| crystal | case | method | remark | stable charge state at the VBM of Al₀.₂₅Ga₀.₇₅N [e] | stable charge q at the Al₀.₂₅Ga₀.₇₅N conduction-band edge Fermi level position [e] |
|---|---|---|---|---|---|
| Ga replacing Si near the interface of SiO₂ on the polar Al₀.₂₅Ga₀.₇₅N surfaces | Al₀.₂₅Ga₀.₇₅N(000-1)/a-SiO₂, N face, interface 2, 5.8 Å into a-SiO₂, site coordinated by 4 O | r2SCAN | one site in one model; shallow levels aren't counted; includes a wider rearrangement of the stack | 2 | -1 |